First-principles data

Formula  Symmetry  Case  Functional  Electronic DOS in a window of about ±0.4 eV centered on the Fermi energy [states/eV per atom]
LaPdSi  P6<sub>3</sub>/mmc, #194  Al substitutional on Si (Al<sub>Si</sub>), 1 of 8 replaced  HSE  0.552
MgCu<sub>9</sub>Sn<sub>2</sub>  R-3m, #166  Zn substitutional on Cu (Zn<sub>Cu</sub>) (site 1 of 3), 3.7% Zn-doped  optB88-vdW  0.322